{"compound": "antimony solute at the Σ5 (310)[001] coincidence-site-lattice symmetric tilt boundary in bcc molybdenum", "system": "substituting for Mo 2.1 Å from the boundary plane, one solute atom per 0.78 nm²", "method": "r²SCAN", "remark": "this method missed its lab check", "segregation energy from a substitutional site in bulk Mo (negative if bound) [eV]": -0.38}